Computed values

amorphous InGaZnO4, O atom (bonded to 1 In, 1 Ga and 1 Zn; 3.02 Å from the defect) at an O vacancy holding one H (charge +1; as H on metal; the missing O was bonded to 2 In and 2 Zn; nearest metals In at 2.0 Å, Zn at 2.2 Å, Zn at 2.2 Å, In at 2.6 Å and Zn at 3.2 Å); HSE06 on r2SCAN geometries (remark: such values missed their lab check; a learned potential made the glass); oxygen-17 quadrupolar coupling C_Q: 3.50 MHz
amorphous indium gallium zinc oxide with an atomic ratio of In:Ga:Zn = 2:1:1, O atom (bonded to 2 In and 1 Zn; to 2 In, 1 Ga and 1 Zn without the defect; 2.89 Å from the defect) at interstitial H (charge -1; as H on metal; nearest metals Zn at 1.6 Å, In at 2.1 Å, Ga at 2.7 Å, Zn at 2.8 Å and In at 3.2 Å); HSE06 on r2SCAN geometries (remark: such values missed their lab check; a learned potential made the glass; usually not the lowest form at this charge); oxygen-17 quadrupolar coupling C_Q: 2.72 MHz
Si (space group Fd-3m), substitutional As solute on the Si site at a coherent (111) twin boundary, q = 0, including its carrier, as in heavily doped material; r2SCAN (VASP); QTAIM charge of As in the site adjacent to the fault plane: -1.1 e; d_min(As–Si) at the site closest to the fault plane: 2.425 Å; off-site shift Δr(As) at the site closest to the fault: 0.00 Å; Bader charge on As in the bulk-like region far from the fault: -1.1 e; shortest nearest-neighbour distance d(As–Si) at a site remote from the fault: 2.425 Å; distance of the As atom from its ideal site in the bulk-like region far from the fault: 0.00 Å
amorphous In2O3, O atom (neighbours In at 2.12 Å (which has 5 O), In at 2.15 Å (5 O), In at 2.15 Å (4 O), In at 2.52 Å (6 O); 2.73 Å from the defect) at an O vacancy (charge +1; the missing O was bonded to 3 In; nearest metals In at 1.9 Å, In at 2.0 Å, In at 2.9 Å, In at 3.6 Å and In at 3.7 Å); r²SCAN (remark: a learned potential made the glass; it may ionize in a larger cell; this form is never the stable one in HSE06); s-orbital spin population in the atom's PAW sphere: 0.007 electrons; p-orbital spin population in the atom's PAW sphere: 0.039 electrons
reaction CN* → C* + N* on Si/Ti-terminated C54-TiSi2(131) (axes a < b < c); harmonic transition-state theory on RPBE//rev-vdW-DF2; log10 of the rate constant of the forward reaction in s⁻¹ at 200 °C: -1.6; log10 of the rate constant of the forward reaction in s⁻¹ at 300 °C: 1.0; log10 of the rate constant of the forward reaction in s⁻¹ at 400 °C: 2.9
β-Si3N4 (space group P63/m), Ir_{i}, net magnetization 1 μB (q = -2), 0 μB (q = -3), metastable geometry for q = -3; DD-r2SCAN (remark: one charge is never the lowest (negative U); such values missed their lab check); Franck–Condon relaxation energy in charge state -2 after a vertical transition from charge state -3: 0.69 eV; SHR in charge state -2, from the geometry of charge state -3: 9.4; effective harmonic phonon energy of the q = -2 potential energy curve in the -2/-3 configuration coordinate diagram: 62 meV; Franck–Condon relaxation energy in charge state -3 after a vertical transition from charge state -2: 0.77 eV; SHR in charge state -3, from the geometry of charge state -2: 9.7; effective harmonic phonon energy of the q = -3 potential energy curve in the -2/-3 configuration coordinate diagram: 69 meV
IrSi (space group Pnma), silicon atoms randomly occupying iridium lattice sites, concentration 24% on the iridium sublattice, 12.0 per 100 sites overall; PBEsol (remark: a cell changed shape, which a film might not allow); Fermi-level DOS per atom: 0.22 states/(eV atom)
clean NiSi(010) (Pnma setting, b the shortest axis), C atom (bonded to 3 H and C; one of 2 alike) of intact adsorbed iPrOH, surface coverage 0.89 nm⁻²; r2SCAN ΔSCF on r2SCAN+rVV10 geometries (remark: not checked against measurements; the thin slab distorts; the surface is metastable, as it has a lower form; the hole is probably overscreened in this small cell); core-level C 1s binding-energy shift (relative to C bonded to 3 H and C in gaseous iPrOH, after adding the adsorbate-free surface's work function): -0.32 eV; final-state (screening) part of the C 1s shift (relative to C bonded to 3 H and C in gaseous iPrOH, after adding the adsorbate-free surface's work function): -1.83 eV